Relaxed structures from a DFT study of N on Si's site near the interface of pseudomorphic Si0.75Ge0.25 on Si(001)

They can include metastable forms and reference structures, such as a clean host or a free molecule. Learned potentials proposed many of the starting structures, and made any amorphous part.

A periodic cell (Ge30NSi209, charge +1), relaxed in HSE06:
240
Lattice="12.174 0 0 0 12.174 0 0 0 32.9198" pbc="T T T"
Si 7.913 0.598 0.684
Si 11.563 1.856 0.69
Si 3.037 3.033 0.709
Si 6.679 4.289 0.686
Ge 10.345 5.474 0.713
Si 1.831 6.684 0.707
Si 5.471 7.928 0.704
Ge 9.12 9.135 0.712
Ge 0.63 10.308 0.689
Si 4.27 11.566 0.713
Ge 0.013 0.026 2.09
Si 3.66 1.217 2.082
Ge 7.31 2.444 2.084
Si 10.97 3.632 2.111
Si 2.405 4.851 2.064
Si 6.107 6.111 2.055
Si 9.752 7.309 2.123
Si 1.232 8.478 2.112
Si 4.857 9.74 2.09
Si 8.469 10.979 2.09
Ge 4.25 5.498 3.445
Si 7.911 6.71 3.443
Si 1.866 0.612 3.474
Si 5.47 1.798 3.469
Si 9.164 3.029 3.485
Si 0.603 4.277 3.47
Si 11.582 7.893 3.483
Si 3.041 9.137 3.472
Si 6.669 10.355 3.47
Ge 10.304 11.57 3.504
Si 7.292 8.514 4.801
Si 10.973 9.709 4.837
Si 2.47 10.977 4.833
Si 6.091 0.007 4.853
Si 9.719 1.246 4.908
Ge 1.213 2.436 4.884
Ge 4.87 3.627 4.891
Ge 8.532 4.879 4.867
Si 0.001 6.078 4.871
Si 3.61 7.32 4.852
Si 7.888 0.648 6.245
Si 1.822 6.681 6.238
Ge 5.478 7.879 6.226
Ge 9.133 9.079 6.216
Ge 0.621 10.37 6.233
Si 4.265 11.619 6.215
Si 11.534 1.828 6.287
Si 3.035 3.048 6.307
Si 6.708 4.253 6.285
Si 10.379 5.467 6.274
Si 3.667 1.222 7.646
Si 2.428 4.879 7.644
Si 9.71 7.251 7.645
Si 1.206 8.499 7.595
Ge 4.884 9.788 7.618
Ge 8.539 10.976 7.632
Si 0.001 0.03 7.658
Si 7.308 2.446 7.651
Si 10.958 3.651 7.661
Si 6.075 6.046 7.656
Si 1.837 0.629 9.007
Si 5.488 1.847 9.019
Si 9.129 3.045 9.031
Si 0.614 4.267 9.023
Si 4.256 5.43 9.023
Si 7.891 6.658 9.014
Ge 11.551 7.919 9.02
Ge 3.004 9.142 9.015
Si 6.713 10.356 9.03
Si 10.378 11.579 9.042
Ge 6.138 0.019 10.428
Si 9.731 1.213 10.389
Si 1.258 2.451 10.378
Si 4.858 3.626 10.426
Si 8.491 4.863 10.397
Si 0.025 6.08 10.404
Ge 3.659 7.268 10.429
Ge 7.296 8.514 10.43
Si 10.952 9.767 10.433
Si 2.375 10.985 10.393
Si 7.986 0.616 11.846
Ge 11.59 1.803 11.758
Si 3.032 3.018 11.812
Si 6.686 4.258 11.778
Ge 10.332 5.546 11.786
Si 1.811 6.665 11.808
Si 9.141 9.171 11.812
Si 0.608 10.342 11.792
Ge 4.216 11.575 11.79
Si 5.466 7.886 11.853
Si 7.314 2.45 13.148
Si 1.246 8.52 13.138
Si 3.582 1.187 13.221
Ge 10.95 3.663 13.189
Si 2.454 4.859 13.163
Si 6.104 6.068 13.183
Si 9.721 7.391 13.211
Si 8.571 10.951 13.232
Si 0.003 12.139 13.178
Ge 4.837 9.738 13.259
Ge 5.462 1.825 14.546
Si 9.084 3.076 14.548
Si 0.648 4.256 14.521
Si 4.27 5.478 14.537
Si 1.766 0.513 14.611
Si 7.92 6.711 14.551
Ge 11.612 8.003 14.6
Si 2.943 9.118 14.645
Si 6.731 10.36 14.581
Si 10.428 11.541 14.614
Ge 9.674 1.214 15.917
Ge 1.215 2.423 15.922
Si 4.866 3.685 15.932
Si 8.518 4.888 15.92
Ge 0.034 6.063 15.933
Si 3.695 7.303 15.913
Si 7.392 8.549 15.916
Si 6.005 12.129 15.934
Si 11.215 9.854 16.132
Si 2.162 10.853 16.113
Si 7.828 0.567 17.311
Si 11.567 1.715 17.287
Si 3.05 3.1 17.301
Si 6.696 4.275 17.282
Si 10.351 5.416 17.295
Si 1.85 6.812 17.28
Si 5.531 7.945 17.27
Si 9.242 9.143 17.311
N 0.604 10.355 17.285
Si 4.141 11.541 17.303
Si 1.136 8.792 18.448
Si 0.083 11.907 18.454
Si 3.653 1.247 18.641
Si 7.293 2.434 18.639
Si 6.09 6.104 18.636
Si 9.747 7.268 18.642
Si 4.872 9.751 18.638
Si 10.971 3.574 18.655
Si 2.42 4.946 18.654
Si 8.509 10.931 18.652
Si 1.816 0.539 19.919
Si 11.579 7.983 19.918
Si 2.99 9.197 19.924
Si 10.398 11.498 19.925
Si 5.479 1.831 20.006
Si 9.127 3.023 19.996
Si 0.607 4.263 19.986
Si 4.262 5.497 19.997
Si 7.911 6.694 20.001
Si 6.689 10.341 20.013
Si 9.788 1.185 21.303
Si 1.195 2.396 21.296
Si 8.523 4.862 21.349
Si 0.022 6.128 21.299
Si 3.599 7.335 21.303
Si 6.094 0.002 21.359
Si 4.865 3.661 21.352
Si 7.295 8.515 21.363
Si 10.949 9.728 21.359
Si 2.443 10.968 21.36
Si 7.948 0.589 22.684
Si 11.571 1.821 22.697
Si 3.029 3.014 22.676
Si 6.696 4.259 22.71
Si 10.359 5.509 22.674
Si 1.819 6.702 22.7
Si 5.441 7.926 22.685
Si 9.121 9.126 22.721
Si 0.608 10.349 22.708
Si 4.27 11.57 22.72
Si 7.325 2.424 24.049
Si 10.966 3.669 24.04
Si 2.423 4.853 24.041
Si 0.002 0.002 24.07
Si 3.652 1.22 24.07
Si 6.065 6.093 24.05
Si 9.737 7.302 24.071
Si 1.213 8.523 24.071
Si 4.866 9.739 24.074
Si 8.526 10.956 24.078
Si 1.827 0.61 25.433
Si 5.492 1.821 25.416
Si 9.14 3.052 25.412
Si 0.607 4.262 25.421
Si 4.249 5.466 25.412
Si 7.899 6.697 25.419
Si 11.561 7.914 25.434
Si 3.039 9.13 25.432
Si 6.695 10.346 25.433
Si 10.352 11.569 25.436
Si 6.085 -0.001 26.791
Si 9.744 1.228 26.79
Si 1.217 2.439 26.791
Si 4.875 3.647 26.779
Si 8.514 4.868 26.782
Si 12.172 6.086 26.792
Si 3.647 7.295 26.781
Si 7.306 8.519 26.791
Si 10.957 9.741 26.798
Si 2.434 10.958 26.795
Si 7.912 0.613 28.149
Si 3.05 3.044 28.148
Si 10.34 5.475 28.148
Si 5.475 7.904 28.143
Si 11.568 1.833 28.158
Si 6.692 4.257 28.151
Si 1.826 6.695 28.153
Si 9.129 9.132 28.157
Si 0.611 10.349 28.158
Si 4.259 11.567 28.157
Si 0.005 0.003 29.518
Si 3.652 1.222 29.521
Si 7.298 2.432 29.519
Si 10.954 3.656 29.524
Si 2.44 4.871 29.514
Si 6.079 6.082 29.513
Si 9.734 7.3 29.513
Si 1.222 8.523 29.518
Si 4.872 9.731 29.507
Si 8.521 10.963 29.517
Si 1.828 0.611 30.886
Si 5.474 1.828 30.892
Si 9.123 3.039 30.883
Si 0.617 4.265 30.88
Si 4.257 5.48 30.889
Si 7.902 6.696 30.873
Si 11.564 7.906 30.868
Si 3.055 9.124 30.88
Si 6.691 10.35 30.875
Si 10.351 11.574 30.877
Si 1.219 2.439 32.249
Si 8.494 4.866 32.232
Si 0.021 6.097 32.24
Si 7.275 8.515 32.234
Si 10.953 9.735 32.213
Si 2.476 10.961 32.234
Si 9.742 1.219 32.254
Si 4.856 3.654 32.258
Si 3.651 7.304 32.261
Si 6.085 12.17 32.251

A periodic cell (Ge30NSi209, charge +1), relaxed in HSE06:
240
Lattice="12.174 0 0 0 12.174 0 0 0 32.9198" pbc="T T T"
Si 7.912 0.601 0.685
Si 11.563 1.858 0.691
Si 3.036 3.036 0.71
Si 6.678 4.291 0.687
Ge 10.343 5.477 0.713
Si 1.829 6.687 0.706
Si 5.468 7.931 0.704
Ge 9.118 9.138 0.712
Ge 0.629 10.311 0.689
Si 4.269 11.569 0.713
Ge 0.012 0.03 2.09
Si 3.659 1.221 2.081
Ge 7.308 2.449 2.084
Si 10.968 3.636 2.109
Si 2.402 4.855 2.063
Si 6.104 6.115 2.054
Si 9.75 7.313 2.121
Si 1.23 8.482 2.11
Si 4.856 9.745 2.088
Si 8.468 10.984 2.089
Ge 4.245 5.507 3.441
Si 7.907 6.719 3.44
Si 1.863 0.621 3.472
Si 5.466 1.806 3.467
Si 9.161 3.038 3.483
Si 0.598 4.286 3.467
Si 11.578 7.902 3.48
Si 3.038 9.146 3.469
Si 6.666 10.364 3.467
Ge 10.301 11.579 3.502
Si 6.088 0.017 4.849
Si 3.607 7.331 4.846
Si 7.29 8.526 4.795
Si 10.97 9.718 4.834
Si 2.467 10.986 4.83
Si 9.715 1.256 4.905
Ge 1.207 2.446 4.879
Ge 4.865 3.638 4.886
Ge 8.528 4.889 4.862
Si 12.17 6.089 4.866
Si 7.883 0.662 6.241
Si 1.816 6.698 6.231
Ge 5.474 7.896 6.217
Ge 9.128 9.093 6.211
Ge 0.616 10.385 6.228
Si 4.26 11.633 6.21
Si 11.528 1.843 6.282
Si 3.027 3.065 6.299
Si 6.702 4.268 6.278
Si 10.372 5.484 6.268
Si 3.657 1.24 7.634
Si 7.3 2.463 7.644
Si 2.423 4.899 7.634
Si 6.073 6.066 7.645
Si 9.704 7.267 7.641
Si 1.201 8.515 7.589
Ge 4.88 9.803 7.612
Ge 8.534 10.991 7.627
Si 12.17 0.046 7.653
Si 10.951 3.67 7.652
Si 1.831 0.65 8.999
Si 5.475 1.869 9.005
Si 9.12 3.07 9.022
Si 0.606 4.292 9.01
Si 4.252 5.458 9.007
Si 7.883 6.678 9.009
Ge 11.545 7.941 9.014
Ge 2.997 9.164 9.008
Si 6.707 10.373 9.024
Si 10.371 11.599 9.035
Ge 6.117 0.04 10.408
Si 9.72 1.238 10.374
Si 1.252 2.479 10.361
Si 4.856 3.659 10.404
Si 8.488 4.888 10.394
Si 0.019 6.102 10.395
Ge 3.653 7.292 10.42
Ge 7.287 8.532 10.429
Si 10.944 9.788 10.427
Si 2.366 11.006 10.386
Ge 11.581 1.835 11.734
Si 7.959 0.647 11.815
Si 3.031 3.061 11.783
Si 6.677 4.285 11.768
Ge 10.328 5.579 11.784
Si 1.804 6.694 11.797
Si 9.132 9.193 11.807
Si 0.597 10.37 11.785
Ge 4.207 11.592 11.785
Si 5.451 7.915 11.854
Si 7.302 2.475 13.134
Si 2.45 4.891 13.15
Si 1.239 8.543 13.13
Si 12.161 0.004 13.153
Si 3.582 1.237 13.179
Ge 10.944 3.69 13.177
Si 6.1 6.094 13.177
Si 9.732 7.425 13.22
Si 8.53 10.988 13.193
Ge 4.807 9.755 13.275
Si 1.778 0.574 14.547
Ge 5.454 1.838 14.534
Si 9.072 3.104 14.53
Si 0.643 4.295 14.508
Si 4.266 5.501 14.53
Si 7.919 6.739 14.544
Si 10.373 11.585 14.55
Ge 11.613 8.079 14.618
Si 6.718 10.378 14.575
Si 2.898 9.164 14.666
Ge 9.657 1.244 15.895
Ge 1.197 2.45 15.9
Si 4.862 3.697 15.923
Si 8.51 4.911 15.907
Ge 0.014 6.101 15.923
Si 3.703 7.333 15.909
Si 7.412 8.576 15.916
Si 5.977 12.135 15.934
Si 11.227 9.997 16.085
Si 2.062 10.948 16.072
N 0.485 10.703 17.028
Si 7.816 0.576 17.295
Si 11.536 1.787 17.278
Si 3.062 3.042 17.282
Si 6.698 4.276 17.274
Si 10.34 5.443 17.289
Si 1.909 6.651 17.267
Si 5.55 7.941 17.263
Si 9.282 9.193 17.288
Si 4.09 11.522 17.278
Si 0.064 11.956 18.328
Si 3.662 1.21 18.642
Si 7.292 2.434 18.632
Si 10.952 3.613 18.648
Si 6.101 6.099 18.633
Si 9.749 7.292 18.619
Si 4.873 9.74 18.617
Si 8.506 10.943 18.644
Si 2.457 4.832 18.689
Si 1.335 8.22 18.87
Si 1.792 0.503 19.869
Si 10.428 11.496 19.872
Si 5.485 1.814 20.001
Si 9.128 3.014 19.994
Si 0.605 4.22 19.997
Si 4.292 5.462 20.007
Si 7.925 6.692 19.996
Si 11.528 7.875 20.035
Si 3.106 9.14 20.042
Si 6.688 10.336 20
Si 9.8 1.159 21.284
Si 1.197 2.341 21.29
Si 8.526 4.85 21.348
Si 4.879 3.629 21.365
Si 0.026 6.029 21.381
Si 3.659 7.252 21.386
Si 7.304 8.51 21.356
Si 10.964 9.737 21.354
Si 2.43 10.959 21.358
Si 6.098 12.163 21.356
Si 7.959 0.574 22.674
Si 11.57 1.795 22.697
Si 3.026 2.992 22.671
Si 6.707 4.242 22.718
Si 10.339 5.46 22.721
Si 1.829 6.672 22.74
Si 5.49 7.903 22.729
Si 9.132 9.121 22.713
Si 0.613 10.331 22.719
Si 4.268 11.56 22.713
Si 7.337 2.403 24.05
Si 3.655 1.204 24.073
Si 10.967 3.625 24.065
Si 2.431 4.818 24.063
Si 6.09 6.063 24.08
Si 9.742 7.294 24.075
Si 1.218 8.508 24.086
Si 4.868 9.731 24.077
Si 8.531 10.945 24.077
Si 0.004 12.159 24.079
Si 1.83 0.597 25.437
Si 5.497 1.808 25.416
Si 9.139 3.026 25.431
Si 0.608 4.241 25.436
Si 4.258 5.448 25.425
Si 7.916 6.684 25.438
Si 11.563 7.901 25.443
Si 3.046 9.119 25.44
Si 6.699 10.338 25.433
Si 10.353 11.553 25.443
Si 9.746 1.207 26.804
Si 1.221 2.422 26.803
Si 4.883 3.63 26.787
Si 8.525 4.852 26.794
Si 0.001 6.071 26.798
Si 3.651 7.282 26.787
Si 7.308 8.511 26.796
Si 10.959 9.729 26.805
Si 2.438 10.947 26.8
Si 6.088 12.164 26.794
Si 5.477 7.897 28.148
Si 7.911 0.602 28.159
Si 11.57 1.821 28.168
Si 3.054 3.034 28.154
Si 6.697 4.248 28.158
Si 10.347 5.464 28.159
Si 1.828 6.687 28.157
Si 9.13 9.125 28.163
Si 0.613 10.341 28.162
Si 4.262 11.56 28.161
Si 3.655 1.214 29.526
Si 7.301 2.425 29.526
Si 10.958 3.646 29.532
Si 2.442 4.863 29.516
Si 6.081 6.076 29.516
Si 9.735 7.293 29.517
Si 1.223 8.516 29.521
Si 4.873 9.725 29.51
Si 8.521 10.954 29.524
Si 0.007 12.168 29.524
Si 1.829 0.607 30.889
Si 5.475 1.825 30.896
Si 9.125 3.036 30.887
Si 0.62 4.261 30.884
Si 4.258 5.477 30.89
Si 7.902 6.693 30.875
Si 11.564 7.904 30.87
Si 3.055 9.122 30.881
Si 6.689 10.346 30.879
Si 10.351 11.571 30.881
Si 8.494 4.865 32.233
Si 0.021 6.096 32.24
Si 7.274 8.513 32.236
Si 10.953 9.732 32.215
Si 2.476 10.959 32.236
Si 9.743 1.217 32.257
Si 1.22 2.437 32.251
Si 4.856 3.653 32.26
Si 3.651 7.303 32.262
Si 6.086 12.169 32.253

A periodic cell (Ge30NSi209, net moment 1 μB), relaxed in HSE06:
240
Lattice="12.174 0 0 0 12.174 0 0 0 32.9198" pbc="T T T"
Si 7.914 0.597 0.686
Si 11.565 1.854 0.693
Si 3.038 3.031 0.712
Si 6.68 4.287 0.688
Ge 10.345 5.473 0.714
Si 1.831 6.683 0.708
Si 5.47 7.926 0.705
Ge 9.12 9.133 0.713
Ge 0.631 10.306 0.69
Si 4.271 11.565 0.715
Ge 0.013 0.026 2.092
Si 3.66 1.217 2.084
Ge 7.31 2.445 2.085
Si 10.969 3.632 2.11
Si 2.404 4.852 2.064
Si 6.106 6.111 2.056
Si 9.751 7.309 2.123
Si 1.231 8.478 2.112
Si 4.858 9.741 2.09
Si 8.47 10.98 2.091
Ge 4.246 5.505 3.444
Si 7.908 6.717 3.442
Si 1.864 0.619 3.475
Si 5.467 1.804 3.469
Si 9.161 3.035 3.485
Si 0.598 4.284 3.469
Si 11.579 7.9 3.482
Si 3.039 9.144 3.471
Si 6.668 10.362 3.469
Ge 10.302 11.576 3.505
Si 3.607 7.33 4.849
Si 7.291 8.524 4.798
Si 10.97 9.716 4.838
Si 2.468 10.984 4.833
Si 6.088 0.015 4.852
Si 9.716 1.254 4.908
Ge 1.207 2.445 4.882
Ge 4.865 3.636 4.888
Ge 8.528 4.887 4.865
Si 12.17 6.088 4.869
Si 7.882 0.661 6.245
Si 1.816 6.699 6.234
Ge 5.475 7.896 6.22
Ge 9.128 9.092 6.216
Ge 0.616 10.384 6.233
Si 4.26 11.632 6.214
Si 11.527 1.842 6.286
Si 3.026 3.065 6.302
Si 6.701 4.268 6.281
Si 10.371 5.484 6.272
Si 3.655 1.241 7.637
Si 7.299 2.463 7.647
Si 2.422 4.9 7.637
Si 6.073 6.067 7.648
Si 9.703 7.267 7.647
Si 1.2 8.515 7.595
Ge 4.879 9.803 7.617
Ge 8.533 10.99 7.632
Si 12.169 0.046 7.658
Si 10.95 3.67 7.656
Si 1.83 0.651 9.004
Si 5.471 1.872 9.007
Si 9.118 3.072 9.026
Si 0.605 4.295 9.013
Si 4.251 5.463 9.009
Si 7.881 6.678 9.015
Ge 11.544 7.941 9.02
Ge 2.996 9.165 9.015
Si 6.706 10.373 9.03
Si 10.37 11.6 9.04
Ge 6.11 0.042 10.41
Si 9.717 1.241 10.377
Si 1.25 2.483 10.364
Si 4.856 3.664 10.405
Si 8.488 4.889 10.402
Si 0.018 6.103 10.403
Ge 3.652 7.293 10.428
Ge 7.284 8.532 10.437
Si 10.942 9.789 10.433
Si 2.365 11.008 10.393
Ge 11.578 1.842 11.737
Si 7.951 0.653 11.814
Si 3.032 3.071 11.782
Si 6.674 4.289 11.775
Ge 10.326 5.583 11.794
Si 1.802 6.698 11.806
Si 9.13 9.193 11.815
Si 0.595 10.372 11.791
Ge 4.205 11.593 11.795
Si 5.448 7.917 11.864
Si 7.298 2.478 13.14
Si 1.235 8.547 13.139
Si 12.157 0.011 13.154
Si 3.583 1.249 13.175
Ge 10.946 3.693 13.188
Si 2.449 4.894 13.158
Si 6.096 6.096 13.187
Si 9.735 7.429 13.233
Si 8.516 10.994 13.189
Ge 4.798 9.754 13.29
Si 1.78 0.592 14.538
Ge 5.452 1.839 14.541
Si 9.068 3.111 14.536
Si 0.642 4.308 14.521
Si 4.261 5.507 14.544
Si 10.354 11.597 14.535
Si 7.918 6.743 14.552
Ge 11.613 8.085 14.635
Si 6.715 10.377 14.582
Si 2.889 9.166 14.683
Ge 9.653 1.25 15.899
Ge 1.199 2.458 15.905
Si 4.859 3.696 15.932
Si 8.512 4.917 15.917
Ge 0.041 6.115 15.946
Si 3.679 7.326 15.931
Si 7.41 8.577 15.929
Si 5.968 12.131 15.943
Si 11.216 10.029 16.069
Si 2.048 10.974 16.059
N 0.443 10.823 16.941
Si 7.813 0.575 17.299
Si 11.529 1.813 17.281
Si 3.067 3.027 17.298
Si 6.697 4.277 17.28
Si 10.344 5.465 17.292
Si 1.909 6.66 17.328
Si 5.542 7.939 17.27
Si 9.29 9.198 17.291
Si 4.081 11.502 17.284
Si 0.055 11.982 18.309
Si 3.664 1.192 18.642
Si 7.292 2.433 18.637
Si 6.099 6.097 18.641
Si 9.768 7.309 18.64
Si 4.853 9.725 18.638
Si 8.505 10.942 18.648
Si 10.952 3.634 18.651
Si 2.461 4.825 18.675
Si 1.287 8.373 18.761
Si 1.79 0.489 19.866
Si 10.437 11.489 19.867
Si 5.485 1.805 20.004
Si 9.132 3.013 19.995
Si 0.613 4.222 20.002
Si 4.286 5.459 20.013
Si 7.933 6.69 19.993
Si 11.58 7.854 20.029
Si 3.083 9.086 20.043
Si 6.684 10.325 19.998
Si 9.805 1.151 21.28
Si 1.199 2.334 21.283
Si 10.973 9.711 21.334
Si 2.441 10.931 21.339
Si 4.88 3.625 21.364
Si 8.53 4.847 21.352
Si 0.011 6.031 21.384
Si 3.676 7.261 21.393
Si 7.306 8.501 21.361
Si 6.101 12.152 21.357
Si 7.965 0.564 22.672
Si 11.575 1.784 22.696
Si 3.027 2.982 22.67
Si 6.71 4.233 22.718
Si 10.349 5.439 22.729
Si 1.834 6.661 22.73
Si 5.5 7.88 22.74
Si 9.144 9.113 22.705
Si 0.618 10.321 22.705
Si 4.266 11.547 22.707
Si 7.341 2.393 24.049
Si 3.659 1.193 24.069
Si 10.965 3.608 24.073
Si 2.433 4.812 24.057
Si 6.105 6.051 24.09
Si 9.748 7.282 24.071
Si 1.223 8.498 24.076
Si 4.874 9.719 24.073
Si 8.537 10.932 24.073
Si 0.009 12.144 24.071
Si 1.833 0.587 25.433
Si 5.5 1.798 25.413
Si 9.142 3.009 25.438
Si 0.613 4.23 25.434
Si 4.262 5.437 25.423
Si 7.929 6.672 25.443
Si 11.57 7.892 25.437
Si 3.049 9.11 25.434
Si 6.703 10.329 25.43
Si 10.358 11.543 25.439
Si 9.748 1.193 26.807
Si 1.225 2.412 26.801
Si 4.887 3.621 26.786
Si 8.534 4.841 26.798
Si 0.006 6.062 26.795
Si 3.655 7.274 26.782
Si 7.312 8.503 26.794
Si 10.963 9.718 26.802
Si 2.441 10.938 26.797
Si 6.093 12.154 26.793
Si 5.481 7.89 28.145
Si 7.913 0.591 28.161
Si 11.574 1.811 28.167
Si 3.058 3.024 28.154
Si 6.701 4.24 28.157
Si 10.354 5.455 28.161
Si 1.832 6.679 28.154
Si 9.133 9.117 28.162
Si 0.616 10.333 28.16
Si 4.265 11.551 28.158
Si 3.658 1.205 29.526
Si 7.304 2.417 29.526
Si 10.964 3.638 29.533
Si 2.446 4.856 29.515
Si 6.084 6.069 29.515
Si 9.738 7.285 29.516
Si 1.227 8.508 29.519
Si 4.876 9.718 29.509
Si 8.524 10.945 29.526
Si 0.011 12.159 29.524
Si 1.833 0.6 30.89
Si 5.478 1.819 30.896
Si 9.128 3.03 30.888
Si 0.624 4.255 30.885
Si 4.26 5.471 30.89
Si 7.905 6.686 30.875
Si 11.567 7.898 30.87
Si 3.057 9.116 30.881
Si 6.691 10.338 30.88
Si 10.354 11.564 30.881
Si 8.496 4.859 32.233
Si 0.024 6.09 32.24
Si 7.276 8.507 32.237
Si 10.956 9.727 32.216
Si 2.478 10.952 32.236
Si 9.745 1.211 32.258
Si 1.224 2.43 32.253
Si 4.858 3.647 32.26
Si 3.653 7.297 32.262
Si 6.088 12.163 32.254
